Simulation summary

compound; system; theory; remark; binding energy of the C 1s photoemission line (zero at the Fermi level, calibrated using one measured line) [eV]
bare cubic TaN(100), distorted; "C atom (bonded to 3 H and C; one of 6 alike) of intact adsorbed SiH2(NHtBu)2, coverage 0.65 per nm²"; r²SCAN ΔSCF on r²SCAN+rVV10 geometries; "its lab check passed, but had no case like this; the thin slab distorts; the surface is metastable, as it has a lower form; the slab is probably too thin, so it may be 0.4 eV off; the hole is probably overscreened in this small cell"; 286.29